Simulation summary

Calculations on CaTh(AsO4)2 [I-4m2] with r2SCAN yield a total magnetic moment per atom of 0.00 μB per atom.